Calculated properties

formula	symmetry	system	functional	remark	result
tantalum ruthenium nitride Ta2RuN3	P-6	-	MACE-MPA-0 (machine-learned potential)	-	lowest optical phonon frequency at Γ (imaginary shown as negative) -74.16 1/cm
indium gallium nitride In3Ga2N5	C2/m	-	PET-MAD-S 1.6 (machine-learned potential)	-	lowest optical phonon frequency at Γ (imaginary shown as negative) -182.9 1/cm
SnHfGe2O8	I-4m2	-	MACE-MPA-0 (machine-learned potential)	-	lowest optical phonon frequency at Γ (imaginary shown as negative) 107.9 1/cm
Al3NP2	P3m1	+3% biaxial strain in the (0001) plane, other dimensions held	r²SCAN	-	lowest optical phonon frequency at Γ (imaginary shown as negative) 106.2 1/cm
LaAg2	P6/mmm	-	AM05	-	lowest optical phonon frequency at Γ (imaginary shown as negative) 75.47 1/cm
PbBaF2Br2	R-3m	-	SevenNet-0 (machine-learned potential)	-	lowest optical phonon frequency at Γ (imaginary shown as negative) -97.15 1/cm
SnPbTl2ICl5	Pmmm	-	PET-MAD-S 1.6+D3(BJ) (machine-learned potential)	-	lowest optical phonon frequency at Γ (imaginary shown as negative) -97.79 1/cm
Li3SI	R3	-	r2SCAN+D4	-	lowest optical phonon frequency at Γ (imaginary shown as negative) 43.76 1/cm; direction-averaged optical dielectric constant 3.857; directionally averaged long-wavelength refractive index 1.964; birefringence n∥ − n⊥ relative to the optic axis 0.000
tungsten vanadium molybdenum oxide WVMo2O8	Pmmm	-	SevenNet-0 (machine-learned potential)	doubtful: it relaxed to a cell whose proportions differ from the given one's by over 8%	lowest optical phonon frequency at Γ (imaginary shown as negative) 72.28 1/cm
scandium copper aluminum oxide ScCu2AlO4	C2/m	-	GGA-PBEsol	-	lowest optical phonon frequency at Γ (imaginary shown as negative) 91.93 1/cm; direction-averaged optical dielectric constant 5.977; directionally averaged long-wavelength refractive index 2.445
PbAl7	P4/mmm	-	GGA-PBEsol	-	lowest optical phonon frequency at Γ (imaginary shown as negative) 64.80 1/cm
intermetallic TiMo	Cmmm	-2.4% uniaxial strain along [010]	EAM (force field)	doubtful: it relaxed to a cell whose proportions differ from the given one's by over 8%	lowest optical phonon frequency at Γ (imaginary shown as negative) 127.8 1/cm